Computed values

Q: What does MACE-MPA-0 (machine-learned potential) give for lead strontium zirconium oxide (PbSrZr₂O₆) (I-42m, #121)?
A: The V/N is 14.5 Å^3/atom.

Q: What does WC give for a sheet of ZrSSe (+0.8% biaxial strain in its plane)?
A: The calculated bandgap energy is 0.68 eV.

Q: What does EAM (force field) give for intermetallic Ni₃Al₄ (C2/m, #12) (+2.4% biaxial strain parallel to (100))?
A: The V/N is 14.2 Å^3/atom.

Task: estimate the PBE result for lanthanum osmium antimonide (LaOs₄Sb₁₂) (Im-3, #204) (at p = 8 GPa).
Answer: V/N 23.0 Å^3/atom